Compound & Method & Remark & Result \\
\hline
Ti on Se's site in free-standing monolayer 2H-WSe2 & hybrid DFT (HSE06) & a lower bound, as the guest's own compounds aren't counted; not checked against measurements & neutral-state formation energy at W-rich chemical potentials, with hexagonal close-packed titanium as the Ti source 1.75 eV; neutral-state formation energy at Se-rich chemical potentials, with hexagonal close-packed titanium as the Ti source 2.72 eV \\
Cl_ad on free-standing ML h-BN & rev-vdW-DF2 & not checked against measurements & uncharged-defect formation energy (μ from Cl$_{2}$ gas) 0.68 eV \\